TiN/HfO₂/SiO₂ (t_HfO₂ = 1.8 nm, t_SiO₂ = 0.5 nm, 1 La at cap plane, 3 N at O plane, 4 W at contact plane)
functional: PBE
interface separation work (W_sep): 5.31 J/m2